We ran PET-OMAD-S (machine-learned potential) on ordered Cd$_{0.25}$Zn$_{0.75}$Se [P3m1] and found that its second-order elastic constant C$_{44}$ is 19.87 GPa, its Poisson's ratio from the Hill-averaged bulk and shear moduli is 0.323, its polycrystalline longitudinal sound velocity is 4.030 km/s, its shear sound speed (polycrystalline) is 2.063 km/s and its Debye temperature from elastic constants is 239.3 K. When SrCaRu2O6 [Amm2] is calculated with PBEsol, the cell length a is 7.311 Å, the cell parameter along the b axis is 3.181 Å, the unit-cell edge length c is 9.808 Å, the mass density is 6.200 g/cm³, the ⟨d$_{NN}$⟩ is 2.066 Å and the shortest O–neighbor distance in the first coordination shell is 1.933 Å. When cesium-I is calculated with rSCAN, the density of states N(E) averaged over approximately E$_{F}$ ± 0.2 eV is 1.228 states/eV per atom and the average Fermi velocity is 5.812 10⁵ m/s. When CsCl-type cobalt aluminide is calculated with LDA, the ΔH$_{f}$ is -0.64 eV per atom. As measured, CoAl (Pm-3m) has a formation enthalpy of -26 kcal/mol, or -0.564 eV/atom (298 K).